crystal, symmetry, method, computed bandgap energy [eV], observed
tantala, "Pmmn, orthorhombic", HSE06 hybrid DFT, 3.85, Ta2O5 (phase not stated): band gap 3.85 eV (crystalline)
Bi2ZnMnO6, P4mm, r²SCAN+U, 1.02, -
LaAgGa3 intermetallic, "I-4m2, tetragonal", r2SCAN meta-GGA, 0.00, -
Sr2IrCuC (strontium iridium copper carbide), "P4/mmm, tetragonal", HSE06 hybrid DFT, 0.00, -
K2Cd2IrO6 (potassium cadmium iridium oxide), "C2/m, monoclinic", HSE06 hybrid DFT, 1.60, -
Y5Mg4In intermetallic, "P4/mmm, tetragonal", r2SCAN meta-GGA, 0.00, -
AgVO(AsO4), "P21/c, monoclinic", HSE06 hybrid DFT, 2.92, -
SrAg3Ge, I4mm, r2SCAN meta-GGA, 0.00, -